With DFT-HSE06, we obtain for rhombohedral Al3 B2 N3 P2 in R3m, no. 160 a DOS within ~0.2 eV of EF of 0.080 states/eV per atom.
With DFT-r2SCAN, we obtain for tetragonal Ga1 Pt2 Sr1 Ti1 in I-4m2, no. 119 (-1% biaxial strain in the (001) plane) a DOS within ~0.2 eV of EF of 0.914 states/eV per atom, an energy relative to the unstrained structure of 1.520 meV per atom and a mean in-plane stress (negative in compression) of -1.314 GPa.
With MS2, we obtain for rhombohedral Ag3 Ca2 Sn1 in R-3m, no. 166 a DOS within ~0.2 eV of EF of 0.468 states/eV per atom.
With AM05, we obtain for BaZn4Si3 in P4/mmm a DOS within ~0.2 eV of EF of 0.230 states/eV per atom.